First-principles data

Crystal  Space group  System  Method  Remark  Result  experiment
Au2 B2 La1  I4/mmm, #139  -  r²SCAN+rVV10  -  electronic DOS in a window of about ±0.2 eV centered on the Fermi energy 0.296 states/eV per atom; isotropically averaged Drude plasma energy 4.844 eV; ħω_p,ab 4.645 eV; Drude plasma energy ħω_p along the c axis 5.219 eV; ρ0λ averaged over transport directions 15.03 10⁻¹⁶ Ω m²; ρ0λ within the basal plane 16.48 10⁻¹⁶ Ω m²  -
nickeline (nickel arsenide)  P6_3/mmc, #194  -  PBEsol  -  electronic DOS in a window of about ±0.2 eV centered on the Fermi energy 0.555 states/eV per atom; mean Fermi speed 5.843 10⁵ m/s; GH 53.54 GPa; VRH Young's modulus 144.0 GPa; c11 214.7 GPa; c12 133.5 GPa  -
Ag  Fm-3m  -1% biaxial strain in the (001) plane  PBE+D3(BJ)  -  electronic DOS in a window of about ±0.2 eV centered on the Fermi energy 0.263 states/eV per atom; mean Fermi speed 14.21 10⁵ m/s; isotropically averaged Drude plasma energy 9.208 eV; ħω_p,ab 9.205 eV; Drude plasma energy ħω_p along the c axis 9.212 eV; ρ0λ averaged over transport directions 8.402 10⁻¹⁶ Ω m²  unstrained Ag (Fm-3m): plasma energy = 9.2 eV (optical constants), plasma energy = 9.02 eV (Drude fit to optical data), plasma energy = 9.01 eV
D022 titanium trialuminide  I4/mmm, #139  +1.6% [001] uniaxial strain, lateral dimensions fixed  LDA  -  electronic DOS in a window of about ±0.2 eV centered on the Fermi energy 0.398 states/eV per atom; mean Fermi speed 4.941 10⁵ m/s; E(ε) − E(0) 2.769 meV/atom; uniaxial stress σ (positive in tension) 3.789 GPa  -
AuCu3-type YIn3  -  under 4 GPa pressure  PBE  -  electronic DOS in a window of about ±0.2 eV centered on the Fermi energy 0.444 states/eV per atom  -
rock-salt lanthanum monotelluride  Fm-3m, #225  biaxial ε∥ = -1.5%, (111) plane  r²SCAN  -  electronic DOS in a window of about ±0.2 eV centered on the Fermi energy 0.671 states/eV per atom; mean Fermi speed 6.583 10⁵ m/s; E(ε) − E(0) 2.017 meV/atom; average in-plane stress (tensile positive) -0.651 GPa  -
B2 GaRu  Pm-3m  -  PBEsol  -  electronic DOS in a window of about ±0.2 eV centered on the Fermi energy 0.888 states/eV per atom; mean Fermi speed 4.823 10⁵ m/s; isotropically averaged Drude plasma energy 7.537 eV; ρ0λ averaged over transport directions 5.700 10⁻¹⁶ Ω m²  -
rock-salt zirconium nitride  -  under 2.5 GPa pressure  LDA  -  electronic DOS in a window of about ±0.2 eV centered on the Fermi energy 0.321 states/eV per atom; mean Fermi speed 10.49 10⁵ m/s  -
N3 Nb2 Ta1  P-62m, #189  -  AM05  doubtful  electronic DOS in a window of about ±0.2 eV centered on the Fermi energy 0.084 states/eV per atom  -
B2 YAg  -  -  LDA (VWN)  -  electronic DOS in a window of about ±0.2 eV centered on the Fermi energy 0.658 states/eV per atom; mean Fermi speed 5.405 10⁵ m/s  -
β-tin  I4_1/amd, #141  -  PBEsol  -  electronic DOS in a window of about ±0.2 eV centered on the Fermi energy 0.470 states/eV per atom; mean Fermi speed 12.90 10⁵ m/s; isotropically averaged Drude plasma energy 9.170 eV; ħω_p,ab 9.463 eV; Drude plasma energy ħω_p along the c axis 8.554 eV; ρ0λ averaged over transport directions 8.213 10⁻¹⁶ Ω m²  -
rock-salt ScN  Fm-3m  at 2 GPa  PBE  -  electronic DOS in a window of about ±0.2 eV centered on the Fermi energy 0.023 states/eV per atom  -